Computed values

breakdown of AlH2(CH3) already adsorbed on Al/Sc-terminated Al3Sc(111) into AlH2* and CH3* / RPBE//rev-vdW-DF2 (remark: this method puts whole depositions too far uphill) / reaction energy (each species adsorbed separately) 0.37 eV